DFT results

r2SCAN run on Ag2GaBiGeO6 (C2, monoclinic) finished: D_calc = 6.843 g/cm³, average nearest-neighbor distance = 2.001 angstrom, lattice parameter a = 5.415 angstrom, b = 9.477 angstrom, lattice constant c = 6.342 angstrom, interaxial angle β in the conventional cell = 98.59 °